Computed values

## CdZn2S3(11-20) slab (R3m), 3.9 Å film
HSE06 results
electron affinity: 3.12 eV

## Fe3Si4 (C2/m)
HSE06 results
computed band-gap energy: 0.00 eV

## Y3InN2 (P63/mmc), neutral antisite yttrium on the indium sublattice, 36-atom cell, from the pure elements
LDA results
remark: doubtful: it includes the strain energy of another functional's geometry
defect formation enthalpy ΔHf: 1.31 eV

## ScTl2SbTe4 (P2/m), lead dopant on an antimony site, 1 in 4
mBEEF results
computed largest energy gap near the Fermi level: 0.459 eV
computed energy gap between occupied and unoccupied states: 0.000 eV

## NaCa2AgBr6 (R3), lutetium dopant on a calcium site (site 1 of 2), 1 in 6
vdW-DF-C09 results
remark: doubtful: it includes the strain energy of another functional's geometry
substitution energy: 2.56 eV

## IrCuAl2 (Cmme)
HISS+SOC results
electronic density of states near the Fermi level (within about 0.4 eV): 0.060 states/eV per atom

## YAg5Al7 (C2)
MVS results
electronic density of states near the Fermi level (within about 0.4 eV): 0.228 states/eV per atom

## Sr2In2O5 (C2/m)
GW (G₀W₀@PBE) results
computed band-gap energy: 2.76 eV

## LaZr2Sn (Cmcm), (001) surface, 4.4 Å film
r²SCAN results
remark: doubtful: the gap is so narrow that the bands may be crossed or inverted
computed minimum direct band gap: 0.236 eV

## Hf2Nb2S7Te (Cm)
PBEsol+DMFT results
long-time d-shell moment in the paramagnet (maximum over sites): 0.270 μ_B
maximum instantaneous local moment of a d shell: 1.698 μ_B

## Na2AgAsS4(100) slab (I-4), 7.0 Å film
GGA-PBEsol results
surface energy σ: 0.20 J m-2

## La2Ag3Cu (Pmm2)
GGA-PBEsol results
bulk modulus: 66 GPa

## Hf3Zr3CN5 (P3m1), neutral missing nitrogen atom (site 5 of 5), 36-atom cell, from the pure elements
r²SCAN results
remark: doubtful
defect formation enthalpy ΔHf: 3.41 eV

## LaRhIn2 (Cmcm), Co substituting for Rh, 1 in 8
HSE06 results
substitution energy: 2.33 eV

## Co2AgCu2 (P3m1), zinc dopant on a cobalt site (site 4 of 4), 25% Zn
GGA-PBEsol results
electronic density of states near the Fermi level (within about 0.4 eV): 0.591 states/eV per atom
spin polarization ratio near the Fermi energy: -39.08 %
net magnetic moment of the simulation cell (spin only): 4.697 μ_B
maximum local spin moment: 1.644 μ_B

## In2SiO5 (P-1), neutral native silicon interstitial, 32-atom cell
GW (G₀W₀@r2SCAN) results
computed largest energy gap near the Fermi level: 2.377 eV
computed energy gap between occupied and unoccupied states: 2.377 eV